## magnesium zinc silicide (Mg2ZnSi2) [#2]
r2SCAN results
minimum Si–Si interatomic distance: 2.36 Å
first-neighbor distance r(Zn–Si): 2.47 Å
first-neighbor distance r(Mg–Si): 2.71 Å

## Zr4Zn2In5 [P2/m]
r2SCAN results
minimum Zn–Zn interatomic distance: 2.56 Å
first-neighbor distance r(Zn–In): 2.82 Å
first-neighbor distance r(Zr–Zn): 2.87 Å
minimum In–In interatomic distance: 2.95 Å

## Ac3FeO6 [Cmc21]
r2SCAN+U results
first-neighbor distance r(Fe–O): 1.90 Å
first-neighbor distance r(Ac–O): 2.43 Å

## Mg2RhGa [P63/mmc]
r2SCAN results
first-neighbor distance r(Rh–Ga): 2.50 Å
first-neighbor distance r(Mg–Rh): 2.88 Å